DFT results

crystal	system	functional	maximum force opposing ejection of the F atom [eV/Å]	F height change z − z0 at the peak restoring force [Å]	ejection angle from the surface normal as the F clears the surface [degrees]	kinetic energy of F parallel to the surface at the moment of escape [eV]	slab kinetic energy at the moment of F escape [eV]	maximum atomic displacement in the slab as the F atom clears the surface [Å]
fluorinated α-Al2O3(0001), with 5.1 terminal F and 5.1 bridging F per nm²	recoil ejection of F from the surface, kick along the outward normal to the F atom, which has 3 F-Al bonds to the surface and lies 2.33 Å below the highest atom, 1.37 nm² cell at 0 K, one trajectory after a recoil of 14.99 eV	r2SCAN molecular dynamics	7.01	1.43	28	0.36	2.62	2.59
clean Ge(100)-p(2×2) buckled-dimer surface after addition of 0.8 HF per nm²	recoil ejection of F from the surface, T = 0 K, cell area A = 1.28 nm², E_recoil = 5.239 eV, outward and ⊥ surface, outermost F bound to 1 surface Ge, single trajectory	r2SCAN molecular dynamics	3.09	0.45	14	0.05	0.10	0.31